First-principles data

ωB97X-D3(BJ) gives gaseous SnCl3(NCO)⁺ (doublet, cation of: trichloro(isocyanato)tin) a Sn-Cl distance (center to ligand) of 2.235 Å, a Sn-N distance of 2.213 Å, a smallest Cl-Sn-Cl angle of 117 degrees, a largest Cl-Sn-Cl angle of 118 degrees, a smallest Cl-Sn-N angle of 95 degrees and a largest Cl-Sn-N angle of 101 degrees.
ωB97X-D3(BJ) predicts that gaseous SnCl2(OH)2 (name: dichlorodihydroxotin) has a Sn-Cl distance (center to ligand) of 2.290 Å, a Sn-O distance (center to ligand) of 1.928 Å, a Cl-Sn-Cl angle of 109 degrees, a smallest Cl-Sn-O angle of 108 degrees, a largest Cl-Sn-O angle of 112 degrees and a O-Sn-O angle of 108 degrees.
ωB97X-D3(BJ) gives the reactant-side complex (gas-phase protolysis, SnCl₄ + N₂H₄ → Sn(NH₂NH)Cl₃ + HCl) (singlet state) a Sn-Cl distance (bond that the reaction breaks) of 2.33 Å, a Sn-Cl Mayer bond order (bond that the reaction breaks) of 0.93, a H-N distance (bond that the reaction breaks) of 1.02 Å, a H-N Mayer bond order (bond that the reaction breaks) of 0.98, a Sn-N distance (bond that the reaction forms) of 2.30 Å and a Sn-N Mayer bond order (bond that the reaction forms) of 0.55.
ωB97X-D3(BJ) gives gaseous SnCl2(NHMe2) (name: dichloro(dimethylamine)tin) a Sn-Cl distance (center to ligand) of 2.404 Å, a Sn-N distance of 2.334 Å, a Cl-Sn-Cl angle of 96 degrees and a Cl-Sn-N angle of 85 degrees.
ωB97X-D3(BJ) gives gaseous SnCl(OMe)⁻ (doublet, anion of: chloro(methoxo)tin) a Sn-Cl distance of 2.515 Å, a Sn-O distance of 2.048 Å and a Cl-Sn-O angle of 95 degrees.
ωB97X-D3(BJ) gives the product complex (PC) for the ligand exchange SnCl₂(g) + AlH₃(g) → SnHCl(g) + AlH₂Cl(g) (singlet state) a Sn-Cl distance (bond that the reaction breaks) of 4.43 Å, a Sn-Cl Mayer bond order (bond that the reaction breaks) of 0.00, a Al-H distance (bond that the reaction breaks) of 3.32 Å, a Al-H Mayer bond order (bond that the reaction breaks) of 0.00, a Sn-H distance (bond that the reaction forms) of 1.76 Å and a Sn-H Mayer bond order (bond that the reaction forms) of 0.96.
ωB97X-D3(BJ) predicts that gaseous SnCl2⁺ (doublet, cation of: tin dichloride) has a Sn-Cl distance (center to ligand) of 2.255 Å and a Cl-Sn-Cl angle of 119 degrees.
ωB97X-D3(BJ) gives gaseous SnCl3⁻ (singlet, anion of: tin trichloride) a Sn-Cl distance (center to ligand) of 2.452 Å and a Cl-Sn-Cl angle of 96 degrees.
ωB97X-D3(BJ) predicts that gaseous SnCl3(NiPr2)⁺ (doublet, cation of: trichloro(diisopropylamido)tin) (remark: the ion is at best metastable) has a Sn-Cl distance (center to ligand) of 2.259 Å, a Sn-N distance of 2.115 Å, a smallest Cl-Sn-Cl angle of 113 degrees, a largest Cl-Sn-Cl angle of 114 degrees, a smallest Cl-Sn-N angle of 100 degrees and a largest Cl-Sn-N angle of 114 degrees.
ωB97X-D3(BJ) predicts that gaseous SnCl2I (name: dichloroiodotin) has a Sn-Cl distance (center to ligand) of 2.321 Å, a Sn-I distance of 2.643 Å, a Cl-Sn-Cl angle of 105 degrees and a Cl-Sn-I angle of 109 degrees.
ωB97X-D3(BJ) gives the transition state of the gas-phase protolysis SnCl4 + CH3OH → Sn(CH3O)Cl3 + HCl (singlet path) a Sn-Cl distance (breaking bond) of 2.86 Å, a Sn-Cl Mayer bond order (breaking bond) of 0.39, a H-O distance (breaking bond) of 1.35 Å, a H-O Mayer bond order (breaking bond) of 0.26, a Sn-O distance (forming bond) of 2.00 Å and a Sn-O Mayer bond order (forming bond) of 0.71.
ωB97X-D3(BJ) gives the reaction SnCl₄(g) + SiHCl₃(g) → Sn(SiCl₃)Cl₃(g) + HCl(g) a Sn-Cl distance (reacting bond in the first reactant) of 2.28 Å, a Sn-Cl Mayer bond order (reacting bond in the first reactant) of 1.04, a Hirshfeld charge on the Sn in the first reactant of 0.56 e, a H-Si distance (reacting bond in the second reactant) of 1.47 Å and a H-Si Mayer bond order (reacting bond in the second reactant) of 0.94.
ωB97X-D3(BJ) predicts that the transition state of the gas-phase ligand exchange SnCl4 + SiH3N(CH3)2 → Sn(N(CH3)2)Cl3 + SiH3Cl (singlet reaction channel) has a Sn-Cl distance (breaking bond) of 2.60 Å, a Sn-Cl Mayer bond order (breaking bond) of 0.50, a Si-N distance (breaking bond) of 2.02 Å, a Si-N Mayer bond order (breaking bond) of 0.61, a Sn-N distance (forming bond) of 2.10 Å and a Sn-N Mayer bond order (forming bond) of 0.64.
ωB97X-D3(BJ) gives the prereaction complex for the ligand exchange SnCl₄(g) + Al(C₂H₅)₃(g) → Sn(C₂H₅)Cl₃(g) + Al(C₂H₅)₂Cl(g) (singlet state) a Sn-Cl distance (bond that the reaction breaks) of 2.31 Å, a Sn-Cl Mayer bond order (bond that the reaction breaks) of 0.91, a Al-C distance (bond that the reaction breaks) of 1.97 Å, a Al-C Mayer bond order (bond that the reaction breaks) of 1.02, a Sn-C distance (bond that the reaction forms) of 3.70 Å and a Sn-C Mayer bond order (bond that the reaction forms) of 0.02.
ωB97X-D3(BJ) gives the reaction SnCl₂(g) + SiH₄(g) → Sn(SiH₃)Cl(g) + HCl(g) a Sn-Cl distance (reacting bond in the first reactant) of 2.35 Å, a Sn-Cl Mayer bond order (reacting bond in the first reactant) of 1.01, a Hirshfeld charge on the Sn in the first reactant of 0.49 e, a H-Si distance (reacting bond in the second reactant) of 1.48 Å and a H-Si Mayer bond order (reacting bond in the second reactant) of 0.96.
ωB97X-D3(BJ) gives gaseous SnCl3(OPh) (name: trichloro(phenoxo)tin) a Sn-Cl distance (center to ligand) of 2.279 Å, a Sn-O distance of 1.936 Å, a smallest Cl-Sn-Cl angle of 109 degrees, a largest Cl-Sn-Cl angle of 111 degrees, a smallest Cl-Sn-O angle of 106 degrees and a largest Cl-Sn-O angle of 110 degrees.
ωB97X-D3(BJ) gives gaseous SnCl2(OEt)⁻ (singlet, anion of: dichloro(ethoxo)tin) a Sn-Cl distance (center to ligand) of 2.482 Å, a Sn-O distance of 2.017 Å, a Cl-Sn-Cl angle of 95 degrees, a smallest Cl-Sn-O angle of 95 degrees and a largest Cl-Sn-O angle of 96 degrees.
ωB97X-D3(BJ) predicts that the exchange reaction SnCl₄(g) + Si₂H₆(g) → SnHCl₃(g) + SiH₃SiH₂Cl(g) has a Sn-Cl distance (reacting bond in the first reactant) of 2.28 Å, a Sn-Cl Mayer bond order (reacting bond in the first reactant) of 1.04, a Hirshfeld charge on the Sn in the first reactant of 0.56 e, a Si-H distance (reacting bond in the second reactant) of 1.49 Å, a Si-H Mayer bond order (reacting bond in the second reactant) of 0.95 and a Hirshfeld charge on the Si at the reaction site in the second reactant of 0.2 e.
ωB97X-D3(BJ) gives the activated complex of the gas-phase reaction in which Si₂H₆ silylates SnCl₂ to yield Sn(SiH₃)Cl and SiH₃Cl (singlet reaction channel) a Sn-Cl distance (breaking bond) of 2.53 Å, a Sn-Cl Mayer bond order (breaking bond) of 0.57, a Si-Si distance (breaking bond) of 2.72 Å, a Si-Si Mayer bond order (breaking bond) of 0.48, a Sn-Si distance (forming bond) of 2.73 Å and a Sn-Si Mayer bond order (forming bond) of 0.57.
ωB97X-D3(BJ) gives gaseous SnCl4 (name: tin tetrachloride) a Sn-Cl distance (center to ligand) of 2.275 Å, a smallest Cl-Sn-Cl angle of 109 degrees and a largest Cl-Sn-Cl angle of 110 degrees.
ωB97X-D3(BJ) gives the product complex (PC) for the ligand exchange SnCl₂(g) + Si₂H₆(g) → SnHCl(g) + SiH₃SiH₂Cl(g) (singlet state) a Sn-Cl distance (bond that the reaction breaks) of 2.79 Å, a Sn-Cl Mayer bond order (bond that the reaction breaks) of 0.30, a Si-H distance (bond that the reaction breaks) of 3.46 Å, a Si-H Mayer bond order (bond that the reaction breaks) of 0.00, a Sn-H distance (bond that the reaction forms) of 1.77 Å and a Sn-H Mayer bond order (bond that the reaction forms) of 0.92.
ωB97X-D3(BJ) gives gaseous SnCl3(NSi2H6) (name: trichloro(disilylamido)tin) a Sn-Cl distance (center to ligand) of 2.284 Å, a Sn-N distance of 1.973 Å, a smallest Cl-Sn-Cl angle of 108 degrees, a largest Cl-Sn-Cl angle of 109 degrees, a smallest Cl-Sn-N angle of 107 degrees and a largest Cl-Sn-N angle of 112 degrees.
ωB97X-D3(BJ) gives gaseous SnCl2Br2⁺ (doublet, cation of: dibromodichlorotin) a Sn-Cl distance (center to ligand) of 2.231 Å, a Sn-Br distance (center to ligand) of 2.489 Å, a Br-Sn-Br angle of 72 degrees, a Br-Sn-Cl angle of 114 degrees and a Cl-Sn-Cl angle of 119 degrees.
PBE0-D3(BJ) predicts that gaseous SnCl4(C2H4) has a Sn-Cl distance (centre to ligand) of 2.290 Å, a shortest Sn-C distance (centre to ligand) of 3.814 Å, a longest Sn-C distance (centre to ligand) of 3.819 Å, an intrinsic atomic orbital charge on the central Sn of 1.30 e and a Bader charge on the central Sn of 2.08 e.
ωB97X-D3(BJ) gives the gas-phase ligand-exchange reaction SnCl₄ + SiH₃N(CH₃)₂ → Sn(N(CH₃)₂)Cl₃ + SiH₃Cl a Sn-Cl distance (reacting bond in the first reactant) of 2.28 Å, a Sn-Cl Mayer bond order (reacting bond in the first reactant) of 1.04, a Hirshfeld charge on the Sn in the first reactant of 0.56 e, a Si-N distance (reacting bond in the second reactant) of 1.72 Å, a Si-N Mayer bond order (reacting bond in the second reactant) of 1.11 and a Hirshfeld charge on the Si in the second reactant of 0.34 e.
ωB97X-D3(BJ) predicts that the reaction SnCl₄(g) + Si₂H₆(g) → Sn(SiH₃)Cl₃(g) + SiH₃Cl(g) has a Sn-Cl distance (reacting bond in the first reactant) of 2.28 Å, a Sn-Cl Mayer bond order (reacting bond in the first reactant) of 1.04, a Hirshfeld charge on the Sn in the first reactant of 0.56 e, a Si-Si distance (reacting bond in the second reactant) of 2.33 Å, a Si-Si Mayer bond order (reacting bond in the second reactant) of 0.95 and a Hirshfeld charge on the Si at the reaction site in the second reactant of 0.2 e.
ωB97X-D3(BJ) gives gaseous SnCl2(OtBu)⁻ (singlet, anion of: (tert-butoxo)dichlorotin) a Sn-Cl distance (center to ligand) of 2.488 Å, a Sn-O distance of 2.015 Å, a Cl-Sn-Cl angle of 95 degrees and a Cl-Sn-O angle of 99 degrees.
PBE0-D3(BJ) gives gaseous SnCl3(NCO) a Sn-Cl distance (centre to ligand) of 2.293 Å, a Sn-N distance (centre to ligand) of 1.987 Å, an intrinsic atomic orbital charge on the central Sn of 1.42 e and a Bader charge on the central Sn of 2.16 e.
PBE0-D3(BJ) predicts that gaseous SnCl(NH2)3 has a Sn-Cl distance (centre to ligand) of 2.356 Å, a Sn-N distance (centre to ligand) of 2.009 Å, an intrinsic atomic orbital charge on the central Sn of 1.51 e and a Bader charge on the central Sn of 2.14 e.
ωB97X-D3(BJ) predicts that gaseous SnCl⁻ (triplet, anion of: tin monochloride) has a Sn-Cl distance of 2.513 Å.
ωB97X-D3(BJ) predicts that gaseous SnCl2(NH2)2 (name: diamidodichlorotin) has a Sn-Cl distance (center to ligand) of 2.309 Å, a Sn-N distance (center to ligand) of 1.988 Å, a Cl-Sn-Cl angle of 106 degrees, a smallest Cl-Sn-N angle of 105 degrees, a largest Cl-Sn-N angle of 116 degrees and a N-Sn-N angle of 110 degrees.
ωB97X-D3(BJ) gives gaseous SnCl2(OiPr)⁺ (singlet, cation of: dichloro(isopropoxo)tin) (remark: the ion is at best metastable) a Sn-Cl distance (center to ligand) of 2.230 Å, a Sn-O distance of 1.878 Å, a Cl-Sn-Cl angle of 117 degrees, a smallest Cl-Sn-O angle of 115 degrees and a largest Cl-Sn-O angle of 129 degrees.